* BaBiClMg (P4/nmm): SCAN (remark: doubtful: it includes the strain energy of another functional's geometry) formation energy -1.2 eV per atom